Computed values

formula, symmetry, functional, density of electronic states at εF [per eV per atom]
MgZr2TaN4, P2/m, r2SCAN meta-GGA, 0.26